Calculations on Fe3Co5 (space group Cmmm, no. 65) with r2SCAN+DMFT at 600 K with a fixed double counting, paramagnetic, with an assumed rate for phonons yield a ρ(T = 600 K) calculated within DMFT of 69 micro-ohm cm and a thermoelectric power calculated within DMFT at 600 K of 0.0 μV/K.
Calculations on eta-Mo6Fe6C with r2SCAN+DMFT at 600 K with a fixed double counting, paramagnetic, with an assumed rate for phonons yield a ρ(T = 600 K) calculated within DMFT of 67 micro-ohm cm and a thermoelectric power calculated within DMFT at 600 K of -0.5 μV/K.